elementary step NHN* + * → N2* + H* on Rh(211) by RPBE//rev-vdW-DF2 (remark: not checked against measurements) => ΔEr (each adsorbed species calculated separately) -1.15 eV
SiH3CH2CHCH2(ads) → CH2CHCH2(ads) + SiH3(ads) on NiSi2(111) with Si termination by RPBE//rev-vdW-DF2 (remark: not checked against measurements) => ΔEr (each adsorbed species calculated separately) -0.25 eV